CuSiAsS (No. 160) / mBJ+SOC / calculated electronic band gap: 0.47 eV
Rb2MnCl4 (I4/mmm) / DFT-PBEsol / formation energy per atom: -1.65 eV atom⁻¹
strontium orthosilicate (No. 139) / DFT-HSE06 (remark: without LO-TO splitting) / highest-frequency Γ mode without LO–TO splitting: 627 cm-1
In₃Cu₃AuAg₂Y₃ (No. 44) / DFT-HSE06 / cell volume per atom: 19.9 Å³/atom